Simulation summary

crystal	space group	functional	shear modulus of elasticity [GPa]	modulus of elasticity [GPa]
Li7Ti16N24	Cmmm, #65	DFT (r2SCAN)	145	356
Ti7Nb2N9	Fm-3m, #225	DFT (r2SCAN)	185	460
Zn4N2BrCl	I-42m, #121	DFT (r2SCAN)	32	84
Sc2Zr10Ga4C7Br	R3m	DFT (r2SCAN)	94	229
Ca2LaHf6N9	P-31m, #162	DFT (r2SCAN)	149	362
Co5Ge	P-62m, #189	DFT (r2SCAN)	80	212
La3SmNi4	Pm, #6	DFT (r2SCAN)	13	37
sodium metastannate (Na2SnO3)	C2/c, #15	DFT (r2SCAN)	62	152
Ti2NS2	R-3m, #166	DFT (r2SCAN)	36	88
ScNbN2	P6_3/mmc, #194	DFT (PBEsol)	204	493
MgFeO2	Pmma, #51	r2SCAN+U	92	234
CeSc2In9(BO3)12	P312, #149	DFT (r2SCAN)	72	188